{"formula": "the gas-phase reaction TiCp2Me2 → TiCpMe2 + Cp", "xc": "ωB97M-V//PBE0-D3(BJ)", "remark": "not checked against measurements; unsure, as CCSD(T) disagrees", "bond-breaking enthalpy at 298 K [kJ mol⁻¹]": 307.5, "Gibbs free energy change of the reaction at 298 K and 1 bar [kJ mol⁻¹]": 230, "Gibbs free energy change of the reaction at 500 K and 1 bar [kJ mol⁻¹]": 181, "Gibbs free energy change of the reaction at 700 K and 1 bar [kJ mol⁻¹]": 133}
{"formula": "hydroxyl-covered α-Al2O3(0001) surface bearing 15.3 bridging OH groups nm⁻²", "case": "reaction O-SiMe2(NMe2)* + H2O → O-SiMe2(OH)* + HNMe2 (co-reactant's ligand exchange; following O-H* + SiMe2(NMe2)2 → O-SiMe2(NMe2)* + HNMe2; the grafted Si is bonded to one O of the surface), 1.37 nm² surface cell", "xc": "transition-state theory on ωB97M-V//r2SCAN+rVV10", "remark": "r2SCAN+rVV10 missed its lab check on barriers", "log10(k/s⁻¹) from the adsorbed state at 300 °C": -2.9, "log10(k/s⁻¹) from the adsorbed state at 400 °C": -0.8}
{"formula": "amorphous multicomponent oxide with In, Ga and Zn cations in a mole ratio of 1:3:6", "case": "O atom (bonded to 1 Ga and 2 Zn; 2.87 Å from the defect) at an O vacancy holding one H (charge -1; as H on metal; the missing O was bonded to 1 In and 2 Zn; nearest metals Zn at 1.8 Å, In at 2.1 Å, Zn at 2.8 Å, Zn at 2.8 Å and Zn at 3.0 Å)", "xc": "r2SCAN meta-GGA", "remark": "such values missed their lab check; a learned potential made the glass; it may ionize in a larger cell; metals trap two of the electrons, and in HSE06 such forms are almost never as stable as charge +1", "oxygen-17 quadrupolar coupling C_Q [MHz]": 5.44, "EFG asymmetry parameter η": 0.34}
{"formula": "Al(Me-amd)(CH3)* → Al(CH3)* + Me-amd* on Al/Ir-terminated IrAl(110)", "case": "Me-amd: N,N'-dimethylacetamidinate", "xc": "RPBE//rev-vdW-DF2", "remark": "the saddle has no imaginary mode on a rigid slab", "activation barrier relative to the adsorbed reactant [eV]": 0.44}
{"formula": "amorphous In-Ga oxide (In:Ga = 1:2)", "case": "Ga atom (bonded to 5 O; 3.46 Å from the defect) at interstitial H (charge -1; as H on metal; nearest metals Ga at 1.5 Å, In at 3.0 Å, In at 3.0 Å, Ga at 3.1 Å and Ga at 3.2 Å)", "xc": "LAK on r2SCAN geometries", "remark": "such values missed their lab check; a learned potential made the glass; usually not the lowest form at this charge", "⁷¹Ga C_Q [MHz]": -23.2}
{"formula": "Ru(0001) (clean surface)", "case": "Cl atom (bonded to Hf) of intact adsorbed HfCl4, coverage 0.99 × 10¹⁴ cm⁻²", "xc": "PBEsol ΔSCF on r2SCAN+rVV10 geometries", "remark": "not checked against measurements", "Cl 2p3/2 binding energy shift relative to Cl bonded to Hf in gas-phase HfCl4 (work function of the adsorbate-free surface added) [eV]": -2.69}
{"formula": "binding of C2H2O2S²⁻ to [Ga(H2O)6]³⁺ in water to give [Ga(C2H2O2S)(H2O)4]⁺ and 2 H2O", "case": "ligand, in any protonation state: thioglycolate", "xc": "PBE0-D3(BJ)/SMD//B3LYP-D4 with no outer waters", "remark": "the same calculation in ωB97M-V/SMD missed its lab check; the method's mean absolute error on like measurements is 8.8 log units", "log K for binding at 25 °C": 37.7}
{"formula": "reaction AlH2(Me-amd)* → AlH(Me-amd)* + H* on Rh(111)", "case": "Me-amd: N,N'-dimethylacetamidinate", "xc": "harmonic transition-state theory on rev-vdW-DF2", "remark": "this method missed its lab check on barriers; a bond is so stretched that an adsorbate may be little more than its pieces; the path may not begin at the reactant's pose; no saddle was found on the path", "lg(k_fwd/s⁻¹) at 200 °C": 13.0, "lg(k_fwd/s⁻¹) at 300 °C": 13.1, "lg(k_fwd/s⁻¹) at 400 °C": 13.1}
{"formula": "low-density amorphous InGaZnO4 (5.24 g/cm³)", "case": "H atom (neighbours Zn at 1.64 Å (which has 3 O), Zn at 1.78 Å (4 O); nearest O at 2.50 and 2.72 Å) at an O vacancy holding one H (charge 0; as H on metal; the missing O was bonded to 1 Ga and 2 Zn; nearest metals Ga at 1.8 Å, Zn at 1.9 Å, Zn at 2.1 Å, Zn at 2.8 Å and Zn at 3.8 Å)", "xc": "LAK on r2SCAN geometries", "remark": "a learned potential made the glass; it may ionize in a larger cell; this form is never the stable one in HSE06", "integrated s spin density within the atom's PAW sphere [electrons]": 0.025}
{"formula": "α-cristobalite SiO2(101) surface with a coverage of 4.9 F/nm²", "case": "etch step (*O)3SiF + Cl(g) → (*O)2SiClF + *O• (Cl• breaking the Si-O back bond, from the Si side), 1.63 nm² surface cell", "xc": "HSE06-D3(BJ)//r2SCAN+rVV10", "remark": "this method missed its lab check on barriers; a lower path may exist; semilocal DFT tends to lower or remove radicals' barriers; without the halogen atom's spin-orbit coupling", "relative TS energy (separated reactants = 0) [eV]": 1.43}
{"formula": "unsupported (001) nanosheet comprising 6 cationic layers of orthorhombic Pca21-HfO2", "case": "bulk P ∥ c, 3 H2O/face taken up in a 26 Å² cell, P+ and P− faces as cut", "xc": "r2SCAN+rVV10", "remark": "this method missed its lab check; the film left that phase as it relaxed, and what it became depends on the search; rough, as the bare film leaves this phase", "reaction energy per H2O taken up by the bare film (negative if exothermic) [eV]": -1.251}
{"formula": "aluminum and niobium co-doped o-HfO2 (Pbcn), dopant contents 6.25% Al and 6.25% Nb of cation sites", "case": "zero pressure, one Hf28Al2Nb2O64 SQS", "xc": "HSE06 on r2SCAN+rVV10 geometries", "remark": "not checked against measurements", "calculated VBM–CBM gap (counting any defect levels) [eV]": 5.04}